{"formula": "dissociation of gaseous AlCl(OSiH₃) into AlCl and SiH₃O", "xc": "PBE0-D3(BJ)//ωB97X-D3(BJ)", "remark": "not checked against measurements", "bond dissociation energy at 0 K [eV]": 3.65}
{"formula": "gas-phase dissociation MoCl4(OEt) → MoCl3(OEt) + Cl", "xc": "B2GP-PLYP-D3(BJ)//ωB97X-D3(BJ)", "remark": "not checked against measurements", "bond dissociation energy at 0 K [eV]": 2.56}
{"formula": "the gas-phase dissociation Hf(NEt2)4 → Hf(NEt2)3 + NEt2", "xc": "PBE0-D3(BJ)//ωB97X-D3(BJ)", "remark": "not checked against measurements", "bond dissociation energy at 0 K [eV]": 3.92}
{"formula": "gas-phase dissociation BEtCl2 → BCl2 + C2H5", "xc": "r2SCAN-D4//ωB97X-D3(BJ)", "remark": "not checked against measurements", "bond dissociation energy at 0 K [eV]": 4.00}
{"formula": "the gas-phase dissociation Te(vinyl)2 → Te(vinyl) + C2H3", "xc": "CCSD(T)//ωB97X-D3(BJ)", "remark": "not checked against measurements", "bond dissociation energy at 0 K [eV]": 2.60}
{"formula": "separation of gas-phase Ga(CF₃) into neutral Ga and CF₃ fragments", "xc": "CCSD(T)//ωB97X-D3(BJ)", "remark": "not checked against measurements", "bond dissociation energy at 0 K [eV]": 2.80}
{"formula": "CrBr₂ + O channel of gas-phase CrOBr₂ dissociation", "xc": "CCSD(T)//ωB97X-D3(BJ)", "remark": "not checked against measurements; some of this molecule's thresholds have a large triples correction; spin-contaminated", "bond dissociation energy at 0 K [eV]": 4.99}
{"formula": "gas-phase dissociation GeCl3(OMe) → GeCl2(OMe) + Cl", "xc": "B2GP-PLYP-D3(BJ)//ωB97X-D3(BJ)", "remark": "not checked against measurements", "bond dissociation energy at 0 K [eV]": 3.87}
{"formula": "AlCl(PH₃) + Cl channel of gas-phase AlCl₂(PH₃) dissociation", "xc": "B2GP-PLYP-D3(BJ)//ωB97X-D3(BJ)", "remark": "not checked against measurements", "bond dissociation energy at 0 K [eV]": 3.42}
{"formula": "HfHF₂ + F channel of gas-phase HfHF₃ dissociation", "xc": "B2GP-PLYP-D3(BJ)//ωB97X-D3(BJ)", "remark": "not checked against measurements", "bond dissociation energy at 0 K [eV]": 7.12}
{"formula": "the gas-phase dissociation LuOF → LuO + F", "xc": "CCSD(T)//ωB97X-D3(BJ)", "remark": "not checked against measurements", "bond dissociation energy at 0 K [eV]": 5.68}
{"formula": "gas-phase dissociation GaH3(NCMe) → GaH2(NCMe) + H", "case": "NCMe: acetonitrile", "xc": "r2SCAN-D4//ωB97X-D3(BJ)", "remark": "not checked against measurements", "bond dissociation energy at 0 K [eV]": 3.35}
{"formula": "the gas-phase dissociation Mo(C2H4)(CO)3 → Mo(CO)3 + C2H4", "xc": "PBE0-D3(BJ)//ωB97X-D3(BJ)", "remark": "not checked against measurements", "bond dissociation energy at 0 K [eV]": 1.34}
{"formula": "dissociation of gaseous SnCl₂(NH₃) into SnCl₂ and NH₃", "xc": "CCSD(T)//ωB97X-D3(BJ)", "remark": "not checked against measurements", "bond dissociation energy at 0 K [eV]": 0.89}
{"formula": "the gas-phase dissociation SiMe3(CH2Ph) → SiMe3 + CH2Ph", "xc": "r2SCAN-D4//ωB97X-D3(BJ)", "remark": "not checked against measurements", "bond dissociation energy at 0 K [eV]": 3.09}
{"formula": "gas-phase dissociation Zn(vinyl)2 → Zn(vinyl) + C2H3", "xc": "PBE0-D3(BJ)//ωB97X-D3(BJ)", "remark": "not checked against measurements", "bond dissociation energy at 0 K [eV]": 3.38}